Simulation summary

Formula & Space group & Theory & E$_{form}$ [eV per atom] \\
\hline
monoclinic Au$_{2}$Cs$_{3}$F$_{9}$ & C2/m, monoclinic & r2SCAN & -2.06 \\
monoclinic Be$_{4}$Os$_{5}$V$_{7}$ & P2, monoclinic & r2SCAN & -0.32 \\
monoclinic HfBaK$_{2}$O$_{4}$ & P2/c, monoclinic & r2SCAN & -2.73 \\
tetragonal Ni$_{5}$Fe$_{4}$Ge$_{3}$ & P4/mmm, tetragonal & r2SCAN & -0.15 \\